Calculated properties

Q: What does DFT-r2SCAN give for a Ga atom (bonded to 4 O at 1.83 to 1.86 Å) in low-density amorphous InGaZnO4 (5.24 g/cm³) (defect-free, melt-quenched sample 2) (remark: such values missed their lab check; a learned potential made the glass)?
A: The ⁷¹Ga quadrupole coupling constant (C_Q) is 12.5 MHz and the quadrupolar asymmetry parameter η_Q is 0.54.

Q: What does DFT-r2SCAN give for a Ga atom (bonded to 5 O; 2.51 Å from the defect) at interstitial H (charge +1; as a hydroxyl; nearest metals Ga at 2.4 Å, Ga at 2.5 Å, Ga at 2.7 Å, Ga at 3.1 Å and Ga at 3.3 Å) in a-Ga2O3 (remark: such values missed their lab check; a learned potential made the glass; includes a lasting rearrangement of the glass)?
A: The ⁷¹Ga quadrupole coupling constant (C_Q) is -13.4 MHz and the quadrupolar asymmetry parameter η_Q is 0.42.